Crystal; Symmetry; Functional; Modulus of rigidity (G) [GPa]; Elastic modulus (E) [GPa]
SnNb2S6; P-3m1; r2SCAN+rVV10; 27; 69
NaBeN; Cmce; r2SCAN; 39; 101
Mg5CdO6; C2/m; r2SCAN; 108; 265
Ba5Nb5O14; P2/m; r2SCAN; 90; 227